Calculated properties

According to rev-vdW-DF2, Al(N(CH3)2)I2 adsorbed on Al/Cu-terminated η2-CuAl(001) (axes b < c < a) has a longest Al-I bond length within the adsorbate of 2.72 Å.